{"formula": "gas-phase silylation Rh(CH2CHCHCH2)Cp + SiH4 → Rh(CH2CHCHCH2)(SiH3) + CpH", "xc": "ωB97X-D3(BJ)", "remark": "an atom bridges the metal and another atom in the product", "newly formed Rh–Si bond distance in product 1 [Å]": 2.18, "Mayer bond order of the new Rh-Si bond in the first product": 1.07, "partial atomic charge (Hirshfeld) on Rh in product 1 [e]": 0.07}